Calculated properties

According to PBEsol, Cd$_6$Se$_5$Te (Cm) has a formation energy per atom of -0.52 eV atom⁻¹. According to TPSS, K$_2$BaMgP$_2$O$_8$ (P$\bar{3}$m1) (remark: doubtful: it includes the strain energy of another functional's geometry) has a formation energy per atom of -2.60 eV atom⁻¹. At the LAK level, SnPb2CGe2 (I-4m2) shows a formation energy per atom of 0.68 eV atom⁻¹. At the PW91 level, PbSr$_3$F$_8$ (C2/m) (remark: doubtful: it includes the strain energy of another functional's geometry) shows a formation energy per atom of -3.56 eV atom⁻¹. According to PBEsol, aluminum tantalate (Cmc2$_1$) has a formation energy per atom of -2.79 eV atom⁻¹. According to revPBE, dimolybdenum phosphide (I4$_1$/amd) (remark: doubtful: it includes the strain energy of another functional's geometry) has a formation energy per atom of 0.18 eV atom⁻¹. According to PBEsol, ordered In$_{0.25}$Ga$_{0.25}$Al$_{0.5}$N (P3m1) has a formation energy per atom of -0.84 eV atom⁻¹. According to PET-MAD-S 1.6+D3(BJ) (machine-learned potential), SiPI (Ima2) (remark: doubtful: it relaxed to a cell whose proportions differ from the given one's by over 8%) has a formation energy per atom of 0.02 eV atom⁻¹. At the PBEsol level, SiGe (Imm2) shows a formation energy per atom of 0.01 eV atom⁻¹. At the rev-vdW-DF2 level, sodium bismuth fluoride (R$\bar{3}$m) (remark: doubtful: it includes the strain energy of another functional's geometry) shows a formation energy per atom of -2.57 eV atom⁻¹. According to PW91, Zr$_2$RhAuSn$_2$ (R3m) (remark: doubtful: it includes the strain energy of another functional's geometry) has a formation energy per atom of -0.73 eV atom⁻¹. At the r2SCAN level, In$_2$AlAsSb$_2$ (P3m1) (remark: doubtful: it includes the strain energy of another functional's geometry) shows a formation energy per atom of -0.25 eV atom⁻¹. At the rev-vdW-DF2 level, D022 tantalum trialuminide (remark: doubtful: it includes the strain energy of another functional's geometry) shows a formation energy per atom of -0.32 eV atom⁻¹. When TaAl3 (I4/mmm) is measured, the formation enthalpy is -95.3 kJ/mol, or -0.247 eV/atom (298 K, Knudsen effusion mass spectrometry). At the PW91 level, Au2CuClBr2 (P3m1) (remark: doubtful: it includes the strain energy of another functional's geometry) shows a formation energy per atom of 0.01 eV atom⁻¹. At the r2SCAN level, Mn2PBr (P3m1) (remark: doubtful: it includes the strain energy of another functional's geometry) shows a formation energy per atom of -0.51 eV atom⁻¹. At the SevenNet-0+D3(BJ) (machine-learned potential) level, SrAl2HfO6 (Imm2) shows a formation energy per atom of -3.21 eV atom⁻¹. At the PBE+U level, MgNi$_2$Ge$_2$O$_8$ (P$\bar{3}$c1) shows a formation energy per atom of -1.69 eV atom⁻¹. At the SevenNet-0 (machine-learned potential) level, ordered SrTi$_{0.5}$Zr$_{0.5}$O$_3$ (P4/mmm) shows a formation energy per atom of -3.19 eV atom⁻¹. According to PBE, Sr$_2$TiN$_2$I$_2$ (I4/mmm) has a formation energy per atom of -1.40 eV atom⁻¹. At the PBE level, Ga$_2$AlPSb$_2$ (Imm2) shows a formation energy per atom of -0.22 eV atom⁻¹. According to PET-OMAD-S+D3(BJ) (machine-learned potential), InAlN2 (Pna21) has a formation energy per atom of -0.81 eV atom⁻¹. At the PBEsol level, HfZr$_2$MoN$_4$ (C2/m) shows a formation energy per atom of -1.61 eV atom⁻¹. According to revTPSS, ordered VGe$_{0.25}$Si$_{1.75}$ (C2) (remark: doubtful: it includes the strain energy of another functional's geometry) has a formation energy per atom of -0.57 eV atom⁻¹. According to LDA, ilmenite magnesium metastannate (remark: doubtful: it includes the strain energy of another functional's geometry) has a formation energy per atom of -2.27 eV atom⁻¹.